We ran r2SCAN + spin-orbit coupling on orthorhombic C<sub>8</sub>H<sub>5</sub>NO<sub>4</sub> in Pna2<sub>1</sub> and found that its SOC-induced valence-band spin splitting is 0.00 meV and its conduction-electron spin splitting is 0.00 meV.
We ran DFT-r2SCAN on Tl2AuF8 in C2/m and found that its DOS effective mass m<sub>d</sub>* of the conduction band is 0.43 mₑ, its effective DOS N<sub>c</sub> (T = 300 K) is 7.1e+18 per cm³, its energy separation to the next conduction band of the same spin is 1.27 eV, its hole effective mass m<sub>h</sub>* is 27 mₑ, its m*<sub>DOS</sub>,h is 16 mₑ and its valence band effective density of states N<sub>v</sub> at 300 K is 1.7e+21 per cm³.
We ran r2SCAN+rVV10 on monoclinic Ge<sub>2</sub>OF<sub>4</sub> in Cc and found that its band gap pressure coefficient is -189 meV/GPa, its theoretical dE_g/d ln V is 2.10 eV, its theoretical change in the smallest direct energy gap per unit volumetric strain is 1.69 eV and its bulk modulus is 11.1 GPa.
We ran DFT-r2SCAN on Pt4Ag2Au5 in P-1 and found that its mean atomic volume is 17 Å³/atom.
We ran DFT-r2SCAN on rhombohedral La<sub>2</sub>NiRh<sub>3</sub> in R-3m and found that its shear modulus of elasticity is 39.8 GPa, its Young's modulus of elasticity is 109 GPa, its Poisson ratio (ν) is 0.37, its volumetric mass density is 9.91 g/cm3, its bulk modulus is 137 GPa and its universal elastic anisotropy (A<sub>U</sub>) is 0.75.
When triclinic Li<sub>6</sub>Nb<sub>2</sub>O<sub>7</sub> in P-1 is calculated with r2SCAN shifted to the HSE06 gap, the long-wavelength limit of the optical refractive index n<sub>∞</sub> is 2.17, the electronic contribution to the dielectric constant is 4.70, the index of refraction at 589 nm is 2.21, the birefringence Δn at long wavelengths is 0.546, the Δn(589 nm) is 0.556 and the optical absorption edge at 1 μm⁻¹ (direct transitions only) is 1.52 eV.
We ran DFT-r2SCAN on Pd15AuSn4 in P4/mmm and found that its density of states at the Fermi level is 0.67 per eV per atom.
When trigonal ErYCu<sub>2</sub>O<sub>4</sub> in P-3m1 is calculated with DFT-r2SCAN, the principal component of the electric field gradient at the yttrium site is 11.2 ×10²¹ V/m², the asymmetry parameter η of the Y EFG tensor is 0.00, the principal component of the electric field gradient at the copper site is -9.02 ×10²¹ V/m², the asymmetry parameter η of the Cu EFG tensor is 0.00, the absolute value of eQV_zz/h at the copper nucleus is 48.0 MHz and the highest zero-field quadrupole resonance frequency of the Cu nuclei is 24.0 MHz.
We ran DFT-r2SCAN on orthorhombic Mg<sub>8</sub>AgZn<sub>2</sub> in Immm and found that its free-carrier plasma frequency is 5.84 eV, its v<sub>F</sub>,rms is 9.56 ×10⁵ m/s, its ρλ is 14.7 ×10⁻¹⁶ Ω m², its minimum plasma frequency is 5.60 eV, its maximum plasma energy ħω_p is 6.06 eV and its figure of merit ρλ along the optimal transport axis is 14.0 ×10⁻¹⁶ Ω m².
We ran r2SCAN+rVV10 on monoclinic Rb<sub>2</sub>BaNpTe<sub>4</sub> in P2/m and found that its unsigned on-site spin magnetic moment (Np, w/ SOC) is 3.13 μB.
When triclinic HgOsCl<sub>5</sub> in P-1 is calculated with r2SCAN+rVV10, the heat of formation is -0.7 eV/atom.
When monoclinic SrMg<sub>6</sub>Zn<sub>3</sub> in P2<sub>1</sub>/m is calculated with DFT-r2SCAN, the B<sub>0</sub> is 41 GPa.
When tetragonal AuCo₂FeN in P4/mmm, #123 is calculated with DFT-r2SCAN, the principal component of the electric field gradient at the nitrogen site is 0.25 ×10²¹ V/m², the asymmetry parameter η of the N EFG tensor is 0.00, the absolute value of eQV_zz/h at the nitrogen nucleus is 0.125 MHz and the highest zero-field quadrupole resonance frequency of the N nuclei is 0.094 MHz.
When Nb4Ni5Sn5 in I-4 is calculated with DFT-r2SCAN, the r²SCAN energy gap without spin-orbit interaction is 0.67 eV.
We ran r2SCAN+U on In3WO7 in P1 and found that its band gap pressure coefficient is 31.0 meV/GPa, its theoretical dE_g/d ln V is -5.27 eV, its theoretical change in the smallest direct energy gap per unit volumetric strain is -5.27 eV, its fractional change in magnetic moment per fractional change in volume is 0.10 and its bulk modulus is 170 GPa.
When orthorhombic Nb<sub>2</sub>IrZn in Pmmm is calculated with DFT-r2SCAN (remark: metallic, and in good metals electrons carry most of the heat), the B/G is 2.40, the longitudinal elastic wave velocity (v<sub>l</sub>) is 5.28 km s⁻¹, the shear sound velocity is 2.73 km s⁻¹, the Debye sound velocity v<sub>D</sub> is 3.06 km s⁻¹, the Debye temperature is 363 K and the glass limit of κ<sub>lat</sub> is 0.95 W m⁻¹ K⁻¹.
We ran DFT-r2SCAN on monoclinic Li<sub>3</sub>MnV<sub>2</sub>S<sub>6</sub> in C2/m and found that its Mn atomic magnetic moment μ(Mn) is 3.74 μB and its V atomic magnetic moment μ(V) is 1.76 μB.
We ran DFT-r2SCAN on hexagonal Fe<sub>2</sub>Pt in P6<sub>3</sub>/mmc and found that its volume-normalised absorption cross-section of a small spherical particle in water over 400–700 nm is 11 μm²/μm³ and its volume-normalised absorption cross-section of a small spherical particle in water over 700–1350 nm is 4.7 μm²/μm³.
We ran r2SCAN+U on tetragonal CrTiNbO<sub>6</sub> in P4<sub>2</sub>nm and found that its basal-plane hole effective mass is 6.2 mₑ and its effective hole mass along the crystallographic c axis is 7.7 mₑ.
When monoclinic rhodium monosilicide in P2<sub>1</sub>/c is calculated with DFT-r2SCAN, the elastic constant C<sub>46</sub> is 20.3 GPa.
When triclinic CsKCo<sub>2</sub>Br<sub>8</sub> in P-1 is calculated with r2SCAN+U+rVV10, the mean atomic volume is 34 Å³/atom.
We ran r2SCAN + spin-orbit coupling on trigonal TlPd<sub>2</sub>S<sub>3</sub> in P-3m1 and found that its SOC-induced valence-band spin splitting is 0.00 meV, its linear spin-splitting coefficient for holes is 0.00 eV Å, its conduction-electron spin splitting is 0.00 meV and its conduction-band spin-splitting constant α is 0.00 eV Å.
When orthorhombic Y<sub>2</sub>Ru<sub>4</sub>IrB<sub>4</sub> in Fmmm is calculated with DFT-r2SCAN, the ρλ figure of merit along the worst transport axis is 21.7 ×10⁻¹⁶ Ω m².
When tetragonal Pt<sub>5</sub>ZnP in P4/mmm is calculated with DFT-r2SCAN, the volume-normalised absorption cross-section of a small spherical particle in water over 400–700 nm is 11 μm²/μm³ and the volume-normalised absorption cross-section of a small spherical particle in water over 700–1350 nm is 3.2 μm²/μm³.